DFT results

Within r2SCAN+U+rVV10, NiVTcO7 (space group P-3, trigonal) is found to have a K_0 of 58 GPa.
Within DFT-r2SCAN, Rh2CoSb (space group I4/mmm) is found to have a shear modulus of 84 GPa and an elastic modulus of 221 GPa.